DFT results

[PBEsol] Pb/Pd(100) (single adatom): distance to the nearest Pd atom (at the easiest hop's saddle) = 2.59 Å, height above the clean surface's outermost atom (at the easiest hop's saddle) = 2.13 Å, Bader charge (at the easiest hop's saddle) = 0.61 e, magnitude of its Hirshfeld spin moment (at the easiest hop's saddle) = 0.00 μB